First-principles data

- Ca-La-Au-Cu compound CaLaAuCu (Amm2, No. 38), on the lattice of CaLaPdCu: HSE12s calculated energy gap 0.00 eV
- zinc lead oxide ZnPbO3 (R-3, No. 148): QSGW calculated energy gap 2.20 eV
- CsRb3TeHI (Imm2, No. 44): HSE06 calculated energy gap 2.82 eV
- ordered Sc0.5Al0.5N (Pmc21, No. 26), -0.75% uniaxial strain along [010]: HSE06 calculated energy gap 3.05 eV
- yttrium bismuth oxide Y2BiO2 (I4/mmm, No. 139), +1.5% uniaxial strain along [100]: HISS calculated energy gap 0.00 eV [experimental value: unstrained Y2BiO2 (I4/mmm): band gap = 0 eV (a metal, no gap)]
- low-pressure Mg3BN3, +0.75% biaxial strain in the (0001) plane: HSE06 calculated energy gap 2.50 eV
- Ba2N2Br (C2/c, No. 15): HISS calculated energy gap 0.00 eV
- Ir-Ni-Au compound Ir2NiAu2 (R-3m, No. 166): r2SCAN calculated energy gap 0.00 eV
- Hf2SiGeO8 (C222): HSE06 calculated energy gap 5.27 eV
- YAlN2 (P3m1), -1.5% biaxial strain in the (10-10) plane, other dimensions held: HSE06 calculated energy gap 2.96 eV
- Sr-Au-Sn compound SrAu2Sn2 (P21/m, No. 11): BEEF-vdW calculated energy gap 0.00 eV
- yttrium oxide Y2O3 (C2/m, No. 12): HSE06 calculated energy gap 5.75 eV [experimental value: Y2O3 (Ia-3): band gap = 5.6 eV (approximate)]
- indium gallium aluminum arsenide In2Ga3Al2As7 (R3m, No. 160): HSE06 calculated energy gap 0.85 eV
- magnesium yttrium oxide MgY2O4 (Imma, No. 74): HSE06 calculated energy gap 5.21 eV
- V4Au2CN (P-3m1, No. 164): PBEsol calculated energy gap 0.00 eV
- MgCd2S2Se (Imm2, No. 44): LDA calculated energy gap 1.22 eV